Computed values

When one impact of a neutral 25 eV Xe atom on dimerized Si(100) (2×1) with a single F chemisorbed on every dimer atom (along the normal, straight-in line passing 1.31 Å from Si (z = −2.5 Å) and 0.63 Å from Si (z = −3.9 Å), z from the top, slab at 0 K, depth convention positive below the host's highest atom) is calculated with r2SCAN molecular dynamics (remark: one trajectory, not a mean), the distance from the projectile to its nearest atom (at 67.5 fs) is 2.96 Å, the distance from the projectile to its nearest atom (at 79.6 fs) is 2.67 Å, the distance from the projectile to its nearest atom (at 96.1 fs) is 2.29 Å, the distance from the projectile to its nearest atom (at 135.1 fs) is 2.42 Å, the distance from the projectile to its nearest atom (at 297.1 fs) is 2.59 Å and the distance from the projectile to its nearest atom (at 507.1 fs) is 2.85 Å.
We ran r2SCAN molecular dynamics on one impact of a neutral 25 eV Ar atom on (101) face of α-cristobalite SiO2, hydroxylated with 4.9 single silanols per nm², then loaded with 2.5 HF per nm² (θ = 0° from the surface normal, impact parameter b = 1.30 Å (O, depth 1.1 Å) and 0.26 Å (Si, depth 2.1 Å), T_slab = 0 K, depth = 0 at the topmost host atom, negative above) (remark: one trajectory, not a mean) and found that its distance from the projectile to its nearest atom (at 38.7 fs) is 1.82 Å, its distance from the projectile to its nearest atom (at 44.7 fs) is 1.64 Å, its distance from the projectile to its nearest atom (at 80.7 fs) is 2.29 Å, its distance from the projectile to its nearest atom (at 101.7 fs) is 2.72 Å, its distance from the projectile to its nearest atom (at 121.2 fs) is 2.83 Å and its distance from the projectile to its nearest atom (at 160.2 fs) is 3.40 Å.
We ran r2SCAN molecular dynamics on one impact of a neutral 15 eV Ar atom on reconstructed amorphous Al2O3 with F (normal incidence, aimed 0.1 Å from the highest Al atom, on a line passing 0.84 Å from an F 1.3 Å above the top and 0.10 Å from an Al at the top, slab at 0 K, depths below the host's highest atom, negative above it) (remark: one trajectory, not a mean; a learned potential made the glass) and found that its distance from the projectile to its nearest atom (at 53.5 fs) is 2.05 Å, its distance from the projectile to its nearest atom (at 85.4 fs) is 2.66 Å, its distance from the projectile to its nearest atom (at 121.3 fs) is 2.60 Å, its distance from the projectile to its nearest atom (at 151.6 fs) is 3.12 Å and its distance from the projectile to its nearest atom (at 183.2 fs) is 3.66 Å.